When the aqueous cleavage of the Si-Si bond of Si(SiH3)2(OH)-SiH3 (a cluster model of silicon) by OH⁻ (6 further explicit waters, etchant at 1 mol/L, associative path) is calculated with ωB97M-V/SMD//B3LYP-D4 (remark: this method missed its lab check; the change with temperature is unreliable), the maximum Gibbs energy rise from the reactants or any minimum to a later transition state at 80 °C is 46.2 kJ mol⁻¹ and the common logarithm of the transition-state theory (TST) rate per bond per second in 1 molar etchant at 80 °C is 6.0.
We ran ωB97M-V/SMD//B3LYP-D4 on the aqueous cleavage of the Si-O bond of Si(OH)F2-OSiH3 (a cluster model of SiO2) by acid hydrolysis with H3O⁺ (1 further explicit water, etchant at 1 mol/L, associative path) (remark: this method missed its lab check; the change with temperature is unreliable; with so few waters the barrier may be far off) and found that its maximum Gibbs energy rise from the reactants or any minimum to a later transition state at 80 °C is 111.5 kJ mol⁻¹, its common logarithm of the transition-state theory (TST) rate per bond per second in 1 molar etchant at 80 °C is -3.6, its maximum Gibbs energy rise from the reactants or any minimum to a later transition state at 160 °C is 124.9 kJ mol⁻¹ and its common logarithm of the transition-state theory (TST) rate per bond per second in 1 molar etchant at 160 °C is -2.1.
We ran ωB97M-V/SMD//B3LYP-D4 on the aqueous oxidation of the Si-H bond of Si(SiH3)(SnH3)(OH)-H (a cluster model of SiGeSn) by peracetic acid (3 further explicit waters, etchant at 1 mol/L, multistep oxidation) (remark: this method missed its lab check; the change with temperature is unreliable) and found that its maximum Gibbs energy rise from the reactants or any minimum to a later transition state at 80 °C is 110.0 kJ mol⁻¹ and its common logarithm of the transition-state theory (TST) rate per bond per second in 1 molar etchant at 80 °C is -3.4.
When the Hf–O scission reaction between HF and a water-solvated hafnium silicate cluster (Hf(OSiH₃)₂(OH)-OSiH₃) (extra explicit waters: 3, etchant: 1 M, path: new group binds to the metal first) is calculated with ωB97M-V/SMD//B3LYP-D4 (remark: this method missed its lab check; the change with temperature is unreliable; the metal has fewer neighbors than in many solids, so may react far more easily than its film; the metal may hold too few waters; ωB97M-V's barriers on metals are below measured ones; forms with a further bridge, which can be much lower, were left out), the maximum Gibbs energy rise from the reactants or any minimum to a later transition state at 80 °C is 61.5 kJ mol⁻¹ and the common logarithm of the transition-state theory (TST) rate per bond per second in 1 molar etchant at 80 °C is 3.8.
When Si–O scission (cluster: Si(CH₃)(OH)₂-OSiH₃, model for: low-k SiCOH, etchant: aq. F⁻) (without additional explicit water molecules, etchant 1 mol L⁻¹, associative route) is calculated with ωB97M-V/SMD//B3LYP-D4 (remark: this method missed its lab check; the change with temperature is unreliable; with so few waters the barrier may be far off), the maximum Gibbs energy rise from the reactants or any minimum to a later transition state at 80 °C is 34.6 kJ mol⁻¹ and the common logarithm of the transition-state theory (TST) rate per bond per second in 1 molar etchant at 80 °C is 7.7.
When the aqueous oxidation of the Si-H bond of SiH(OH)2-H by H2O2 (3 further explicit waters, etchant at 1 mol/L, one-step oxidation) is calculated with ωB97M-V/SMD//B3LYP-D4 (remark: this method missed its lab check; the change with temperature is unreliable), the maximum Gibbs energy rise from the reactants or any minimum to a later transition state at 80 °C is 124.7 kJ mol⁻¹ and the common logarithm of the transition-state theory (TST) rate per bond per second in 1 molar etchant at 80 °C is -5.6.
We ran ωB97M-V/SMD//B3LYP-D4 on HF-mediated Al–N bond scission in the AlN model cluster Al(OH)F(H₂O)-NHAl(OH)₂(H₂O) in water (extra explicit waters: 3, etchant: 1 M, path: new group binds to the metal first) (remark: this method missed its lab check; the change with temperature is unreliable; the metal has fewer neighbors than in many solids, so may react far more easily than its film; the metal may hold too few waters; ωB97M-V's barriers on metals are below measured ones; forms with a further bridge, which can be much lower, were left out) and found that its maximum Gibbs energy rise from the reactants or any minimum to a later transition state at 80 °C is 57.9 kJ mol⁻¹ and its common logarithm of the transition-state theory (TST) rate per bond per second in 1 molar etchant at 80 °C is 4.3.
We ran ωB97M-V/SMD//B3LYP-D4 on the reaction of Si(NHSiH₃)₂F-NHSiH₃ (cluster model of silicon nitride) with acetic acid in water that cleaves the Si-N bond (associative attack at 1 molar etchant, with 3 more water molecules included explicitly) (remark: this method missed its lab check; the change with temperature is unreliable; ωB97M-V's Si-N barriers are far below those from measured etch rates) and found that its maximum Gibbs energy rise from the reactants or any minimum to a later transition state at 80 °C is 65.0 kJ mol⁻¹ and its common logarithm of the transition-state theory (TST) rate per bond per second in 1 molar etchant at 80 °C is 3.3.
When the attack of water on silicon (modeled by the Si(SiH₃)(OH)₂-H cluster), aided by NH₃(aq), with rupture of the Si–H bond (associative attack at 1 molar etchant, with 3 more water molecules included explicitly) is calculated with ωB97M-V/SMD//B3LYP-D4 (remark: this method missed its lab check; the change with temperature is unreliable), the maximum Gibbs energy rise from the reactants or any minimum to a later transition state at 80 °C is 80.1 kJ mol⁻¹ and the common logarithm of the transition-state theory (TST) rate per bond per second in 1 molar etchant at 80 °C is 1.0.
We ran ωB97M-V/SMD//B3LYP-D4 on the aqueous cleavage of the Si-Si bond of Si(OH)-Si across the dimer of a nine-atom cage cut from Si(100) and capped with H (a cluster model of silicon) by F⁻ (associative attack at 1 molar etchant, with 3 more water molecules included explicitly) (remark: this method missed its lab check; the change with temperature is unreliable) and found that its maximum Gibbs energy rise from the reactants or any minimum to a later transition state at 80 °C is 47.2 kJ mol⁻¹ and its common logarithm of the transition-state theory (TST) rate per bond per second in 1 molar etchant at 80 °C is 5.9.
We ran ωB97M-V/SMD//B3LYP-D4 on TiO₂ etching in water (cluster Ti(OH)₃-OTi(OH)₃, Ti-O bond broken by 2 HF) (microsolvated by 3 additional H2O, c(preassociated etchant) = 1 mol/L, entering ligand first adds to the metal center) (remark: this method missed its lab check; the change with temperature is unreliable; the metal has fewer neighbors than in many solids, so may react far more easily than its film; the metal may hold too few waters; ωB97M-V's barriers on metals are below measured ones; forms with a further bridge, which can be much lower, were left out) and found that its maximum Gibbs energy rise from the reactants or any minimum to a later transition state at 80 °C is 47.9 kJ mol⁻¹ and its log10 of the per-bond transition state theory rate in s⁻¹ at 80 °C with 1 M preformed etchant complex is 5.8.
When the aqueous cleavage of the Ti-O bond of Ti(OH)3-OTi(OH)3 (a cluster model of TiO2) by water (6 further explicit waters, in pure water, hydrolysis) is calculated with ωB97M-V/SMD//B3LYP-D4 (remark: this method missed its lab check; the change with temperature is unreliable; the metal has fewer neighbors than in many solids, so may react far more easily than its film; the metal may hold too few waters; ωB97M-V's barriers on metals are below measured ones; forms with a further bridge, which can be much lower, were left out), the maximum Gibbs energy rise from the reactants or any minimum to a later transition state at 80 °C is 38.7 kJ mol⁻¹, the common logarithm of the transition-state theory (TST) rate per bond per second in pure water at 80 °C is 7.1, the maximum Gibbs energy rise from the reactants or any minimum to a later transition state at 160 °C is 58.0 kJ mol⁻¹ and the common logarithm of the transition-state theory (TST) rate per bond per second in pure water at 160 °C is 6.0.
We ran ωB97M-V/SMD//B3LYP-D4 on the Ge–Ge bond-breaking reaction of N(CH₃)₄⁺/OH⁻ with GeH(GeH₃)(OH)-GeH₃, a cluster model for germanium, in water (extra explicit H2O: 3, etchant: 1 mol/L, preassociated, mechanism: associative) (remark: this method missed its lab check; the change with temperature is unreliable; ωB97M-V's barriers for Ge and SiGe are far above those from measured etch rates) and found that its maximum Gibbs energy rise from the reactants or any minimum to a later transition state at 80 °C is 77.2 kJ mol⁻¹ and its log10 of the per-bond transition state theory rate in s⁻¹ at 80 °C with 1 M preformed etchant complex is 1.5.
When Si-C bond cleavage of the SiF₃-C₆H₅ cluster by the OH⁻ anion in aqueous solution (pristine or plasma-exposed low-k film model) (associative attack at 1 molar etchant, with 3 more water molecules included explicitly) is calculated with ωB97M-V/SMD//B3LYP-D4 (remark: this method missed its lab check; the change with temperature is unreliable), the maximum Gibbs energy rise from the reactants or any minimum to a later transition state at 80 °C is 133.4 kJ mol⁻¹ and the common logarithm of the transition-state theory (TST) rate per bond per second in 1 molar etchant at 80 °C is -6.9.
When Sn-O bond breaking by HF₂⁻(aq) in SnO₂ modeled as a Sn(OH)₃-OSn(OH)₃ cluster (no additional explicit H2O molecules, 1 mol/L etchant, path in which the incoming group first binds to the metal) is calculated with ωB97M-V/SMD//B3LYP-D4 (remark: this method missed its lab check; the change with temperature is unreliable; the metal has fewer neighbors than in many solids, so may react far more easily than its film; the metal may hold too few waters; with so few waters the barrier may be far off; ωB97M-V's barriers on metals are below measured ones; forms with a further bridge, which can be much lower, were left out), the maximum Gibbs energy rise from the reactants or any minimum to a later transition state at 80 °C is 53.1 kJ mol⁻¹ and the common logarithm of the transition-state theory (TST) rate per bond per second in 1 molar etchant at 80 °C is 5.0.
We ran ωB97M-V/SMD//B3LYP-D4 on Si–C scission (cluster: Si(OH)₃-CH₃, model for: low-k SiCOH, etchant: aq. F⁻) (1 extra explicit H2O, 1 M etchant, associative mechanism) (remark: this method missed its lab check; the change with temperature is unreliable; B3LYP-D4 and ωB97M-V disagree, so the saddle may be misplaced; with so few waters the barrier may be far off) and found that its maximum Gibbs energy rise from the reactants or any minimum to a later transition state at 80 °C is 135.5 kJ mol⁻¹ and its common logarithm of the transition-state theory (TST) rate per bond per second in 1 molar etchant at 80 °C is -7.2.
When the acid hydrolysis of the Si–Br bond in Si(SiH₃)₃–Br (a cluster model of halogen-etched silicon) by H₃O⁺ in aqueous solution (associative attack at 1 molar etchant, with 4 more water molecules included explicitly) is calculated with ωB97M-V/SMD//B3LYP-D4 (remark: this method missed its lab check; the change with temperature is unreliable; rough, as its top isn't a saddle; probably too high, as the hydronium must stay beside the bond), the maximum Gibbs energy rise from the reactants or any minimum to a later transition state at 80 °C is 58.6 kJ mol⁻¹, the common logarithm of the transition-state theory (TST) rate per bond per second in 1 molar etchant at 80 °C is 4.2, the maximum Gibbs energy rise from the reactants or any minimum to a later transition state at 160 °C is 74.0 kJ mol⁻¹ and the common logarithm of the transition-state theory (TST) rate per bond per second in 1 molar etchant at 160 °C is 4.0.
When the reaction in which HO₂⁻ in water oxidizes the silicon–silicon bond of the Si model cluster Si(SiH₃)F₂-SiH₃ (2 additional explicit water molecules, 1 M etchant, stepwise oxidation) is calculated with ωB97M-V/SMD//B3LYP-D4 (remark: this method missed its lab check; the change with temperature is unreliable), the maximum Gibbs energy rise from the reactants or any minimum to a later transition state at 80 °C is 30.5 kJ mol⁻¹ and the common logarithm of the transition-state theory (TST) rate per bond per second in 1 molar etchant at 80 °C is 8.4.
When the aqueous oxidation of the Ge-H bond of Ge(GeH3)3-H (a cluster model of germanium) by peracetic acid with HF (3 additional explicit water molecules, 1 M preassociated etchant, single-step oxidation) is calculated with ωB97M-V/SMD//B3LYP-D4 (remark: this method missed its lab check; the change with temperature is unreliable; B3LYP-D4 and ωB97M-V disagree, so the saddle may be misplaced; probably too high, as this functional overestimates saddles with a long O-O bond; ωB97M-V's barriers for Ge and SiGe are far above those from measured etch rates), the maximum Gibbs energy rise from the reactants or any minimum to a later transition state at 80 °C is 126.5 kJ mol⁻¹ and the log10 of the per-bond transition state theory rate in s⁻¹ at 80 °C with 1 M preformed etchant complex is -5.9.
When HF-mediated Ge–O bond scission in the SiGe model cluster Ge(SiH₃)₃-OH in water (3 additional explicit water molecules, 1 M etchant, direct pathway without adduct formation) is calculated with ωB97M-V/SMD//B3LYP-D4 (remark: this method missed its lab check; the change with temperature is unreliable), the maximum Gibbs energy rise from the reactants or any minimum to a later transition state at 80 °C is 80.9 kJ mol⁻¹ and the common logarithm of the transition-state theory (TST) rate per bond per second in 1 molar etchant at 80 °C is 0.9.
We ran ωB97M-V/SMD//B3LYP-D4 on Si–Si bond rupture in aqueous medium with HF as the etching species (silicon represented by the cluster Si(SiH₃)(OH)₂–SiH₃) (1 extra explicit H2O, 1 M etchant, associative mechanism) (remark: this method missed its lab check; the change with temperature is unreliable) and found that its maximum Gibbs energy rise from the reactants or any minimum to a later transition state at 80 °C is 96.6 kJ mol⁻¹ and its common logarithm of the transition-state theory (TST) rate per bond per second in 1 molar etchant at 80 °C is -1.4.
We ran ωB97M-V/SMD//B3LYP-D4 on neutral aqueous hydrolysis of Sc(OH)F(H₂O)–NHSc(OH)₂(H₂O) (a cluster mimicking ScN) at the Sc–N bond (microsolvated by 3 additional waters, hydrolysis in pure water) (remark: this method missed its lab check; the change with temperature is unreliable; the metal has fewer neighbors than in many solids, so may react far more easily than its film; the metal may hold too few waters; ωB97M-V's barriers on metals are below measured ones; forms with a further bridge, which can be much lower, were left out) and found that its maximum Gibbs energy rise from the reactants or any minimum to a later transition state at 80 °C is 65.5 kJ mol⁻¹, its common logarithm of the transition-state theory (TST) rate per bond per second in pure water at 80 °C is 3.2, its maximum Gibbs energy rise from the reactants or any minimum to a later transition state at 160 °C is 71.7 kJ mol⁻¹ and its common logarithm of the transition-state theory (TST) rate per bond per second in pure water at 160 °C is 4.3.
When the oxidation of the Ge–Ge bond in the germanium cluster model Ge(OH)₃–GeH₃ by ClO⁻ in aqueous solution (3 extra explicit waters, c(etchant) = 1 mol/L, oxidation in one step) is calculated with ωB97M-V/SMD//B3LYP-D4 (remark: this method missed its lab check; the change with temperature is unreliable; only the oxidant's O transfer was searched, and its Cl transfer may be much faster; ωB97M-V's barriers for Ge and SiGe are far above those from measured etch rates), the maximum Gibbs energy rise from the reactants or any minimum to a later transition state at 80 °C is 92.0 kJ mol⁻¹ and the common logarithm of the transition-state theory (TST) rate per bond per second in 1 molar etchant at 80 °C is -0.7.
When the aqueous cleavage of the W-O bond of WO2(OH)-OWO2OH (a cluster model of WO3) by H3PO4 (4 further explicit waters, etchant at 1 mol/L, a path on which the metal first binds the new group) is calculated with ωB97M-V/SMD//B3LYP-D4 (remark: this method missed its lab check; the change with temperature is unreliable; B3LYP-D4 and ωB97M-V disagree, so the saddle may be misplaced; the metal has fewer neighbors than in many solids, so may react far more easily than its film; the metal may hold too few waters; ωB97M-V's barriers on metals are below measured ones; forms with a further bridge, which can be much lower, were left out), the maximum Gibbs energy rise from the reactants or any minimum to a later transition state at 80 °C is 53.4 kJ mol⁻¹, the common logarithm of the transition-state theory (TST) rate per bond per second in 1 molar etchant at 80 °C is 5.0, the maximum Gibbs energy rise from the reactants or any minimum to a later transition state at 160 °C is 56.2 kJ mol⁻¹ and the common logarithm of the transition-state theory (TST) rate per bond per second in 1 molar etchant at 160 °C is 6.2.
When the aqueous Si(OH)₃-CH₂SiH₃ + H2O reaction (Si–C cleavage, cluster model of SiC or SiCO) (associative mechanism, in pure water, 6 extra water molecules treated explicitly) is calculated with ωB97M-V/SMD//B3LYP-D4 (remark: this method missed its lab check; the change with temperature is unreliable), the maximum Gibbs energy rise from the reactants or any minimum to a later transition state at 80 °C is 188.1 kJ mol⁻¹, the common logarithm of the transition-state theory (TST) rate per bond per second in pure water at 80 °C is -15.0, the maximum Gibbs energy rise from the reactants or any minimum to a later transition state at 160 °C is 205.0 kJ mol⁻¹ and the common logarithm of the transition-state theory (TST) rate per bond per second in pure water at 160 °C is -11.8.
We ran ωB97M-V/SMD//B3LYP-D4 on the aqueous oxidation of the Si-H bond of Si(SiH3)3-H (a cluster model of silicon) by HO2⁻ (4 further explicit waters, etchant at 1 mol/L, multistep oxidation) (remark: this method missed its lab check; the change with temperature is unreliable; probably too high, as this functional overestimates saddles with a long O-O bond) and found that its maximum Gibbs energy rise from the reactants or any minimum to a later transition state at 80 °C is 105.7 kJ mol⁻¹ and its common logarithm of the transition-state theory (TST) rate per bond per second in 1 molar etchant at 80 °C is -2.8.
We ran ωB97M-V/SMD//B3LYP-D4 on neutral aqueous hydrolysis of Ge(SiH₃)(OH)₂–SiH₃ (a cluster mimicking SiGe) at the Ge–Si bond (microsolvated by 2 additional waters, in pure water, direct adduct-free channel) (remark: this method missed its lab check; the change with temperature is unreliable; ωB97M-V's barriers for Ge and SiGe are far above those from measured etch rates) and found that its maximum Gibbs energy rise from the reactants or any minimum to a later transition state at 80 °C is 172.8 kJ mol⁻¹, its common logarithm of the transition-state theory (TST) rate per bond per second in pure water at 80 °C is -12.7, its maximum Gibbs energy rise from the reactants or any minimum to a later transition state at 160 °C is 186.0 kJ mol⁻¹ and its common logarithm of the transition-state theory (TST) rate per bond per second in pure water at 160 °C is -9.5.
We ran ωB97M-V/SMD//B3LYP-D4 on the aqueous cleavage of the Si-N bond of SiCl(OH)2-NHSiH3 (a cluster model of nitride with leftover Cl) by H2F3⁻ (3 further explicit waters, etchant at 1 mol/L, associative path) (remark: this method missed its lab check; the change with temperature is unreliable; ωB97M-V's Si-N barriers are far below those from measured etch rates) and found that its maximum Gibbs energy rise from the reactants or any minimum to a later transition state at 80 °C is 45.2 kJ mol⁻¹ and its common logarithm of the transition-state theory (TST) rate per bond per second in 1 molar etchant at 80 °C is 6.2.
We ran ωB97M-V/SMD//B3LYP-D4 on the aqueous cleavage of the Sn-O bond of Sn(OH)₃-OIn(OH)₂(H₂O) (a cluster model of an oxide of In, Ga, Zn or Sn, such as IGZO or ITO) by HF (extra explicit waters: 3, etchant: 1 M, path: new group binds to the metal first) (remark: this method missed its lab check; the change with temperature is unreliable; the metal has fewer neighbors than in many solids, so may react far more easily than its film; the metal may hold too few waters; ωB97M-V's barriers on metals are below measured ones; forms with a further bridge, which can be much lower, were left out) and found that its maximum Gibbs energy rise from the reactants or any minimum to a later transition state at 80 °C is 54.3 kJ mol⁻¹ and its common logarithm of the transition-state theory (TST) rate per bond per second in 1 molar etchant at 80 °C is 4.8.
We ran ωB97M-V/SMD//B3LYP-D4 on the aqueous-phase hydrolysis of the Si-O linkage by H₃O⁺ in the Si(GeH₃)₃-OH cluster representing SiGe (associative attack at 1 molar etchant, with 3 more water molecules included explicitly) (remark: this method missed its lab check; the change with temperature is unreliable; probably too high, as the hydronium must stay beside the bond) and found that its maximum Gibbs energy rise from the reactants or any minimum to a later transition state at 80 °C is 71.9 kJ mol⁻¹, its common logarithm of the transition-state theory (TST) rate per bond per second in 1 molar etchant at 80 °C is 2.2, its maximum Gibbs energy rise from the reactants or any minimum to a later transition state at 160 °C is 86.3 kJ mol⁻¹ and its common logarithm of the transition-state theory (TST) rate per bond per second in 1 molar etchant at 160 °C is 2.6.
When H₃PO₄-mediated hydrolytic Ge–Ge scission of GeH(GeH₃)₂-GeH₃, a cluster model for germanium, in water (3 additional explicit water molecules, 1 M etchant, direct pathway without adduct formation) is calculated with ωB97M-V/SMD//B3LYP-D4 (remark: this method missed its lab check; the change with temperature is unreliable; rough, as its top isn't a saddle; ωB97M-V's barriers for Ge and SiGe are far above those from measured etch rates), the maximum Gibbs energy rise from the reactants or any minimum to a later transition state at 80 °C is 191.2 kJ mol⁻¹, the common logarithm of the transition-state theory (TST) rate per bond per second in 1 molar etchant at 80 °C is -15.4, the maximum Gibbs energy rise from the reactants or any minimum to a later transition state at 160 °C is 205.6 kJ mol⁻¹ and the common logarithm of the transition-state theory (TST) rate per bond per second in 1 molar etchant at 160 °C is -11.8.
We ran ωB97M-V/SMD//B3LYP-D4 on the aqueous-phase Ge–Ge cleavage reaction of Ge(OH)F₂-GeH₃ (a cluster model for Ge) with F⁻ (associative attack at 1 molar etchant, with 3 more water molecules included explicitly) (remark: this method missed its lab check; the change with temperature is unreliable; B3LYP-D4 and ωB97M-V disagree, so the saddle may be misplaced; ωB97M-V's barriers for Ge and SiGe are far above those from measured etch rates) and found that its maximum Gibbs energy rise from the reactants or any minimum to a later transition state at 80 °C is 152.0 kJ mol⁻¹ and its common logarithm of the transition-state theory (TST) rate per bond per second in 1 molar etchant at 80 °C is -9.6.